Computed values

amorphous mixed oxide of indium, gallium and zinc in the atomic proportions 2:3:1, Ga atom (neighbours O at 1.81, 1.86 and 1.88 Å; H at 1.60 Å; nearest metal Zn at 3.06 Å; 1.6 Å from the defect) at an O vacancy holding one H (charge +1; as H on metal; the missing O was bonded to 2 In, 1 Ga and 1 Zn; nearest metals Ga at 1.8 Å, In at 2.1 Å, Zn at 2.5 Å, In at 2.5 Å and In at 3.6 Å) | DFT (r2SCAN) (remark: not checked against measurements; a learned potential made the glass; without the cell's charged background, about 0.2 eV higher per unit of positive charge; with the core hole its sign may differ) | initial-state ΔBE(Ga 1s) vs. the Ga mean in the defect-free film: 0.31 eV | Ga 1s binding energy shift without final-state effects, relative to the same atom in the absence of the defect: 0.48 eV
gas-phase dissociative attachment (e + AlH(OH)2 → OH + AlH(OH)⁻) | CCSD(T)//ωB97X-D3(BJ) (remark: not checked against measurements) | thermochemical onset at 0 K: 4.48 eV
layered hexagonal GaN doped with 16.7 cat% La, held flat, on a wurtzite-phase (0001) template at -1% epitaxial strain, single quasirandom Ga40La8N48 supercell | HSE06 on r2SCAN+rVV10 geometries (remark: this method missed its lab check) | calculated energy band gap (counting any defect levels): 2.10 eV
gaseous PH2, name: phosphorus dihydride | ωB97M-V without VV10//ωB97X-D3(BJ) | dipole moment: 0.48 D
Br/Al(110) with 2.2 Br atoms nm⁻² adsorbed on the originally clean surface, surface unit cell of 0.90 nm² | rev-vdW-DF2//r2SCAN+rVV10 (remark: r2SCAN+rVV10 missed its lab check on level shifts) | work function (WF): 5.10 eV | modification-induced work function change, ΔΦ: 0.84 eV
diamond cubic silicon, B at a substitutional site adjacent to Te at a substitutional site, charge-state-specific ground-state geometry | hybrid DFT (HSE06) | transition level ε(+1/0) measured from the VBM: 1.04 eV | pressure derivative of the (+1/0) level position above the valence-band maximum: -8 meV/GPa | linear pressure coefficient of E_CBM − ε(+1/0): -10 meV/GPa
melt-quenched amorphous InGaZnO4 (quench rate 3 K/ps), O atom (bonded to 3 In and 1 Ga at 1.89 to 2.36 Å), undefected host, quenched structure no. 4 | DFT (r2SCAN) (remark: such values missed their lab check; a learned potential made the glass) | C_Q (e²qQ/h) of ¹⁷O: 1.86 MHz | quadrupole asymmetry parameter η: 0.81
reaction MoF5(g) + 13/2 SiH3Cl(g) → MoSi2(s) + 5/4 SiF4(g) + 13/4 SiCl2(g) + 39/4 H2(g) | CCSD(T) with measured sublimation enthalpies and rev-vdW-DF2's formation energy of the solid | reaction enthalpy at 298 K: -5.17 eV
a shorted capacitor of polar (Pca21) Hf0.5Zr0.5O2 (001) between W(110) electrodes, 8 cation planes thick, ordered alloy, bcc W strained to fit the film, abrupt single-domain model, polarization counted from cubic fluorite, with 1/2 O added and 1/2 H added for each outermost cation at its top interface, polarized away from the top interface | LDA on r2SCAN+rVV10 geometries (remark: not checked against measurements; includes any change in the interface's reconstruction) | energy change from the stoichiometric interface (relative to O2 and H2 at 0 K, uncorrected): -4.93 eV per OH added
amorphous mixed oxide of indium, gallium and zinc in the atomic proportions 1:1:4, O atom (neighbours Ga at 1.89 Å (which has 4 O), Zn at 2.03 Å (4 O), Ga at 2.15 Å (5 O), In at 2.17 Å (5 O)), melt-quench model no. 3, without defects, 1 eV smearing, energy calibration from the experimental ZnO peak position | r2SCAN with half a core hole (remark: not checked against measurements; a learned potential made the glass) | O K-edge absorption intensity at the top of peak 1 of 4 (as a cross section): 1.16 Mb | absolute height of the 2nd of 4 peaks in the oxygen K-edge absorption spectrum: 1.04 Mb | O K-edge absorption cross section at the 3rd of 4 peaks: 0.84 Mb | O K-edge NEXAFS peak height (absolute cross section, 4th of 4 peaks): 0.52 Mb
gaseous SiI(NMe2), name: (dimethylamido)iodosilicon | binary-encounter-Bethe (BEB) theory on Hartree-Fock orbitals with an ωB97M-V threshold (remark: not checked against measurements) | total EI cross section (70 eV): 16.0 Å² | total EI cross section (100 eV): 15.1 Å² | total EI cross section (200 eV): 11.4 Å² | total EI cross section (500 eV): 6.46 Å² | total EI cross section (1000 eV): 3.86 Å²
amorphous SiO2 with 4.1 OH per nm², reaction O-H* + Hf(OiPr)4 → O-Hf(OiPr)3* + iPrOH (Hf(OiPr)4 = tetraisopropoxohafnium) at a full inhibitor layer of bis(dimethylamino)dimethylsilane (bound by SiMe2(NMe2)2 + H* → SiC4H12N* + C2H7N; 2.1 per nm²), less one molecule per cell,, 1.45 nm² cell | r2SCAN+rVV10 (remark: not checked against measurements; an unconfirmed saddle; one patch of a glass that a learned potential made; the reference layer relaxed to a lower form; the slab has a lower form) | transition-state energy relative to the separated reactants: -0.98 eV | transition-state destabilization by the inhibitor (positive if raised), inhibited minus uninhibited surface at their respective best sites: 0.34 eV
clean Cu(111) surface, reaction [C6H5S]* + HfCp(NMe2)3 → NMe2* + [C6H5S]Hf(C5H5)(NMe2)2 (HfCp(NMe2)3 = (cyclopentadienyl)tris(dimethylamido)hafnium) at a full inhibitor layer of benzenethiol (bound by PhSH → C6H5S* + ½ H2; 5.4 per nm²), less one molecule per cell,, 1.48 nm² supercell, gas pressure 10 Pa | transition-state theory on rev-vdW-DF2//r2SCAN+rVV10 (remark: not checked against measurements; a higher saddle may lie on the way; a surface atom is drawn up, over an unknown barrier; an inhibitor lifts off the surface, over an unknown barrier; from a constrained structure, not a true saddle; the separated products may be too high; with estimated vibrations) | log10 of the net rate per site in s⁻¹ at 150 °C, for this reaction in the absence of competing ones: -26.5 | log10 of the net rate per site in s⁻¹ at 250 °C, for this reaction in the absence of competing ones: -20.9 | log10 of the net rate per site in s⁻¹ at 350 °C, for this reaction in the absence of competing ones: -17.2
H-terminated Si(100)-(2×1) (one H per dimer atom) vs. a-SiO2 (4.1 OH/nm²), initial uptake of GeCl4 with no inhibitor, precursor supplied at 10 Pa | transition-state theory on r2SCAN+rVV10 (no better than guessing on published processes) (remark: this method missed its lab check on sticking probabilities; first steps on ideal surfaces, not a film's selectivity; one patch of a glass that a learned potential made; the reference surface relaxed to a lower form; the slab has a lower form; this approach missed its lab check on selectivity; uptake on SiO2 may be too high) | decadic logarithm of the rate of uptake on H-terminated Si normalised to that on SiO2 (500 °C): -4.6 | decadic logarithm of the rate of uptake on H-terminated Si normalised to that on SiO2 (600 °C): -3.8
gas-phase dissociation Al(NH3)⁻ (in loosely held pieces) → Al⁻ + NH3 | ωB97M-V//ωB97X-D3(BJ) (remark: not checked against measurements) | E_diss at 0 K: 0.18 eV
BN (boron nitride) (F-43m), Li interstitial at the (111) coherent twin boundary, rotation-type twin, total supercell charge +1 | HSE06 on r2SCAN geometries (remark: not checked against measurements) | minimum segregation energy over sites in the planar fault, for the side of the polar fault on which the defect has the lower energy, negative if bound to the fault: -0.630 eV
m-ZrO2 (001) slab in vacuum (P21/c, 4 cation layers), 2 × (O → 2 F) per face per cell, cell area 27 Å² | one-shot HSE06 on r2SCAN+rVV10 orbitals and geometries (remark: not checked against measurements; the k-mesh can miss a band edge) | ionisation energy I (mean of top and bottom faces): 10.25 eV | depth of the conduction band minimum below the vacuum level, averaged over both faces: 4.55 eV | calculated energy band gap (counting any surface states): 5.70 eV
reaction S(OH)2(g) + e⁻ → S(OH)(g) + OH⁻(g) | PBE0-D3(BJ)//ωB97X-D3(BJ) (remark: not checked against measurements) | thermochemical onset at 0 K: 1.49 eV
fluorite-type nickel disilicide, Ni-site Pd | DFT (PBEsol) (remark: not checked against measurements) | hydrostatic strain-induced shift in formation energy at ΔV/V = -1.5%: 130 meV | hydrostatic strain-induced shift in formation energy at ΔV/V = +1.5%: -124 meV | E_f(ε) − E_f(0) for biaxial strain ε = -2% in the (001) plane: 88 meV | E_f(ε) − E_f(0) for biaxial strain ε = +2% in the (001) plane: -108 meV | formation energy relative to the unstrained crystal at -1% strain under [100] uniaxial stress: 13 meV | formation energy relative to the unstrained crystal at +1% strain under [100] uniaxial stress: -15 meV
the gas-phase reaction BMe3 + NH3 → BMe2(NH2) + CH4 | r2SCAN-D4//PBE0-D3(BJ) (remark: not checked against measurements) | enthalpy of reaction at 298 K: -127.5 kJ mol⁻¹
gas-phase reaction Cr(CO)5(OH2) → Cr(CO)4(OH2) + CO | CCSD(T)//PBE0-D3(BJ) (remark: a structure keeps a stray imaginary mode; the program warned about an electronic state) | bond dissociation energy at 298 K (as an enthalpy): 131.5 kJ mol⁻¹
diamond (carbon), Sb at a substitutional site, uncharged, spin moment 1 μ_B per defect, 1e20 defects per cm³ | HSE06 (partly with r2SCAN force constants) + T-matrix and Boltzmann transport (remark: the same calculation in r2SCAN missed its lab check; leaves out scattering by the defect's spin or reorientation; rough, as its electronic state depends on the k-points; the force constants are rough) | reduction in lattice thermal conductivity at 300 K: 84 % | increase in inverse thermal conductivity at 300 K: 1.9 m K/kW
amorphous mixed oxide of indium, gallium and zinc in the atomic proportions 2:1:1, Zn atom (bonded to 4 O; 3.27 Å from the defect) at an O vacancy holding one H (charge -1; as H on metal; the missing O was bonded to 1 In and 2 Ga; nearest metals Ga at 1.9 Å, In at 2.0 Å, Ga at 2.7 Å, Zn at 3.1 Å and Zn at 3.3 Å) | HSE06 on r2SCAN geometries (remark: such values missed their lab check; a learned potential made the glass; it may ionize in a larger cell; metals trap two of the electrons, and in HSE06 such forms are almost never as stable as charge +1) | nuclear quadrupole coupling constant C_Q of ⁶⁷Zn: -32.2 MHz
HF2⁻ attack on a SiH(GeH3)2-GeH3 cluster representing SiGe with Si–Ge bond rupture in aqueous medium, associative attack at 1 molar etchant, with 3 more water molecules included explicitly | ωB97M-V/SMD//B3LYP-D4 (remark: this method missed its lab check; rough, as its top isn't a saddle; ωB97M-V's barriers for Ge and SiGe are far above those from measured etch rates) | Gibbs free energy barrier at 25 °C (largest rise from the reactants or any preceding minimum): 88.7 kJ mol⁻¹ | common logarithm of the transition-state theory (TST) rate per bond per second in 1 molar etchant at 25 °C: -2.8 | log_10 of the per-bond second-order Eyring rate constant (M⁻¹ s⁻¹) at 25 °C in the dilute limit: -2.8